trigonal Mn₂Sb₂Te₅ in No. 164, spin-restricted | rev-vdW-DF2 | lattice constant a 4.026 Å | c 16.29 Å | density 7.199 g/cm3 | mean nearest-neighbour (NN) spacing 2.788 Å
rhombohedral Mg₃CdSnSiO₈ in No. 160 | r²SCAN+D3(BJ)-ATM | volume 11.0 A^3/atom
orthorhombic VW in No. 65, ε_biax = -1% in the (001) plane | GGA-PBEsol | d_max from W to its first coordination shell 2.658 Å | strain along the (001) plane normal 1.080 %
orthorhombic Sn₄GeSi₃ in No. 25, ε_biax = +2.4% in the (010) plane | GGA-PBEsol | volume 28.1 A^3/atom
orthorhombic aluminum orthovanadate in No. 65 | MACE-MPA-0+D3(BJ) (machine-learned potential) | volume 9.5 A^3/atom
gallium(III) nitride, -2.4% strain applied along the [11̄00] axis | GGA-PBEsol | average transverse strain 0.609 %
HfNF in F-43m | HSE | calculated bandgap 5.52 eV
tetragonal Sc₂YN₃ in No. 139 | PET-OMAD-S (machine-learned potential) | Voigt–Reuss–Hill shear modulus 145.6 GPa | E_VRH 345.1 GPa | single-crystal elastic constant C11 377.8 GPa | single-crystal elastic constant C12 91.11 GPa | single-crystal elastic constant C13 80.41 GPa | single-crystal elastic constant C33 382.8 GPa